Calculated properties

Crystal & Symmetry & Method & (ρλ)_max (worst transport axis) [×10⁻¹⁶ Ω m²] \\
\hline
tetragonal Sr2RhPt3Bi4 & P-4m2, no. 115 & r2SCAN+rVV10 & 56.4 \\